Computed values

- Hf₅ZrSn₂Ge in Amm2: SevenNet-0 (machine-learned potential) atomic volume 21.6 Å^3/atom
- Ag₃Cu₂Al₅ in Cm, Zn_Al (next to 1 Ag, 6 Al and 5 Cu), sublattice concentration 1/15: MACE-MPA-0 (machine-learned potential) ΔE_sub 0.05 eV
- NbW₃Co₄Ge₄ in Pm: PBEsol atomic volume 13.2 Å^3/atom
- V₄GaGeC₂ (112̄0) surface in P6̄m2, slab thickness = 5.9 Å: HSE12 workfunction 4.05 eV
- La3Sb2S in P-3m1: PET-OMat-S (machine-learned potential) incompressibility 58 GPa
- Ge₃N₄ (germanium nitride) in I4₁/amd, Mo_Ge (6-fold site), sublattice concentration 1/12: r2SCAN unit-cell edge length a 5.845 Å, c lattice constant 8.283 Å, mean distance between the dopant and its 6 nearest neighbours 2.073 Å, change in cell volume per atom 2.078 %
- PtNiSi in P4/nmm: PBEsol lowest Γ-point phonon frequency excluding acoustic modes (imaginary reported as negative) 97.90 1/cm
- Pd3PtZnCd in I4/mmm: r2SCAN atomic volume 15.3 Å^3/atom
- PdAg₈ in I4/mmm, Agᵢ[0], supercell size: 27 atoms: TASK (remark: doubtful) average DOS within approximately ±0.4 eV of the Fermi level 0.198 states/eV per atom
- B3AlNAs2P in Amm2: MACE-MPA-0 (machine-learned potential) incompressibility 133 GPa
- HfTiW₂As₄ in Cm: PET-OMAD-S (machine-learned potential) incompressibility 147 GPa
- Co₂Ni₃Cu₂ in I4mm: EAM (force field) atomic volume 11.2 Å^3/atom
- Co₄Cu in R3̄m: PBEsol atomic volume 10.6 Å^3/atom
- TaPd3, (10-10) film, about 14 Å thick ({10-10} on the underlying hexagonal axes), with Au for the outermost Pd: PBEsol average DOS within approximately ±0.2 eV of the Fermi level 0.627 states/eV per atom
- In₆AlP₇ in Cm, V_In[0] (site 3 of 3), supercell size: 28 atoms: r2SCAN average outward displacement of the defect's nearest neighbors -0.227 Å, largest displacement magnitude among host-lattice atoms 0.296 Å
- Ga₆P₂As₃Sb (010) surface in Cm, slab thickness = 12.0 Å: LDA (remark: doubtful: it includes the strain energy of another functional's geometry) surface energy 0.75 J m-2
- ZrIrPtZn in I4̄m2: PET-OMAD-S (machine-learned potential) lowest Γ-point phonon frequency excluding acoustic modes (imaginary reported as negative) 116.2 1/cm
- Pd4NiCuSn2 in Pmmm, neutral Sn vacancy, 32-atom cell, from the pure elements: r2SCAN E_f 2.25 eV
- CaSnN₂ (112̄0) surface in R3̄m, slab thickness = 13.2 Å: HSE06 EA 2.90 eV
- C-type lanthanum oxide, V_La[0] (site 2 of 2), supercell size: 40 atoms: WC net magnetic moment of the simulation cell (spin only) 3 Bohr magnetons, max. atomic spin moment m_s 0.185 Bohr magnetons
- Mg₂ZnCdTe₄ in I4̄: HSE06 calculated E_gap 2.52 eV
- chalcopyrite ZnSnP2 in I-42d, Mg substituting for Sn, 1 in 10: OFR2 (remark: doubtful: the moment doesn't fit the electron count, so bands are partly filled on this k-mesh) net magnetic moment of the simulation cell (spin only) 0.792 Bohr magnetons, max. atomic spin moment m_s 0.036 Bohr magnetons
- AgAu₅Zn₃Ga₆ in P31m, intermediate pair: HSE06 (remark: doubtful: it includes the strain energy of another functional's geometry) binding energy E_b of the defect pair (negative for attraction) -0.023 eV
- CaGaAl₂, (001) slab, ~11 Å thick, indexed on the ordered crystal's axes: v2-sregTM (remark: doubtful) average DOS within approximately ±0.2 eV of the Fermi level 0.425 states/eV per atom
- TlSe-type InGaTe₂ (100) surface in I4/mcm, slab thickness = 4.1 Å: PBEsol EA 4.46 eV
- chalcopyrite magnesium silicon arsenide: r2SCAN formation energy from the elements -0.42 eV atom⁻¹
- AgSbTe₂ (silver antimony telluride) in C2/m, (010)-oriented surface, slab thickness = 4.3 Å: r2SCAN VBM depth below vacuum 4.43 eV
- Y₂GaSi₂ in P4/mbm, V_Ga[0], supercell size: 30 atoms: HSEsol average DOS within approximately ±0.4 eV of the Fermi level 0.296 states/eV per atom
- Cs₂SrCdAs₂ in P4̄m2: PET-OMAD-S+D3(BJ) (machine-learned potential) Voigt–Reuss–Hill shear modulus 12.69 GPa, Hill Young's modulus E_H 32.89 GPa, elastic tensor component C11 45.11 GPa, elastic tensor component C12 20.29 GPa, elastic tensor component C13 17.34 GPa, elastic tensor component C33 42.35 GPa
- Mg₃Cd₂Zn₃O₈ in Cm, V_Zn[0] (site 2 of 3), supercell size: 32 atoms, reference: pure elements: PBEsol E_f 5.47 eV
- Sr2Ag4TeS3 in Amm2: LDA (remark: doubtful: it includes the strain energy of another functional's geometry) formation energy from the elements -0.85 eV atom⁻¹
- MnCo₃Ga₄ in P4/mmm: PBEsol incompressibility 178 GPa